Σ3 (111)[1-10] symmetric tilt CSL boundary in CsCl-type RhAl with Al substituted by P, preferred segregation site, areal solute density 1/0.61 nm⁻²
functional: DFT-r2SCAN
shortest P-Rh distance from the solute: 2.37 Å
shortest P-Al distance from the solute: 2.38 Å
Voronoi volume of the P solute: 12.9 Å³

P at the Rh(111)/TiN(111) coincidence interface with Ti-terminated TiN, preferred site, area per solute 1.00 nm², surface cell ratio 16:13, relative rotation 13.9°, residual TiN strain -0.4% / -0.4%
functional: DFT-r2SCAN
remark: an idealized interface, with no sites tried inside the TiN
shortest P-Rh distance from the solute: 2.34 Å
shortest P-Ti distance from the solute: 2.47 Å
Bader charge of the P solute: -0.30 e
Voronoi volume of the P solute: 12.8 Å³

P segregated at the Σ9 (114)[1-10] symmetric tilt grain boundary in fcc Rh, preferred segregation site, areal solute density 1/1.23 nm⁻²
functional: DFT-r2SCAN
shortest P-Rh distance from the solute: 2.29 Å
Bader charge of the P solute: 0.11 e
Voronoi volume of the P solute: 13.2 Å³